Calculated properties

Q: What does DFT (PBE) give for BaHI (space group P4/nmm)?
A: The hole mass (harmonic mean over directions) is 0.683 m_e.

Task: estimate the SevenNet-l3i5 (machine-learned potential) result for BaTi3O6 (space group R32, no. 155).
Answer: formation energy -2.8 eV per atom